With PBEsol ΔSCF on r²SCAN geometries, we obtain for a complex of interstitial hydrogen and substitutional bismuth (H(i)–Bi(Ge)) in germanium-I (at the measured lattice, charge 0, atom: Bi with 4 Ge at 2.69 to 3.02 Å, part of the defect) (remark: such values missed their lab check, which had only other elements; one k-point can split like atoms by about 0.3 eV; the frozen core may make Bi's shifts too large) a Bi 4f binding energy minus that of bismuth substituting for germanium in charge state +1 of -0.60 eV.